Computed values

Q: What does BEEF-vdW on rescaled rev-vdW-DF2 geometries give for Ti in place of one Si atom in the top plane of the Si/Ti-terminated C54-TiSi2(131) surface (axes a < b < c) (remark: the same calculation in rev-vdW-DF2 missed its lab check on pure metals)?
A: The substitution energy (Ti taken from solid Ti, Si returned to solid Si) is 0.92 eV and the segregation energy (from the like site 4.6 Å deep, negative if this site is favored) is 0.07 eV.

Task: estimate the ωB97X-D3(BJ) result for gaseous SiOF2⁺ (doublet, cation of: difluorooxosilicon).
Answer: Si-O distance 1.615 Å, Si-F distance (center to ligand) 1.525 Å, F-Si-F angle 122 degrees and F-Si-O angle 119 degrees

Q: What does PBEsol + Boltzmann transport with a constant mean free path give for Rh3P2 (P-4m2) (r2SCAN structure) (remark: the same calculation in r2SCAN missed its lab check; the lattice has imaginary phonons at 295 K in one or more functionals)?
A: The ordinary weak-field Hall coefficient at 295 K (negative if electron-like) (field along a) is 1.18 ×10⁻¹⁰ m³/C, the ordinary weak-field Hall coefficient at 295 K (negative if electron-like) (field along c) is 0.080 ×10⁻¹⁰ m³/C and the ordinary weak-field Hall coefficient at 295 K (negative if electron-like) (averaged over directions) is 0.812 ×10⁻¹⁰ m³/C.

Task: estimate the PBE0-D3(BJ) result for the gas-phase reaction AlH2(OH) → AlH + H2O (remark: not checked against measurements).
Answer: activation enthalpy at 298 K (one step) 292.5 kJ/mol and activation entropy at 298 K and 1 bar (one step) 9 J/(mol K)